{"compound": "BiSbSeTe2", "space_group": "R3m", "system": "sheet, 1 layer", "method": "r²SCAN+D3(BJ)", "theoretical lowest direct band-gap energy E_dir [eV]": 1.251}
{"compound": "CsW3O9", "space_group": "P6/mmm", "method": "PBE", "near-Fermi-level density of states (DOS, window half-width ≈ 0.4 eV) [states/eV per atom]": 0.121}